At the DFT-r2SCAN level, ZrMoTiTe6 in R3 shows a DOS within ~0.4 eV of EF of 0.383 states/eV per atom, a spin polarisation near the Fermi level of 16.39 % and a highest spin moment of any atom of 1.866 μ_B.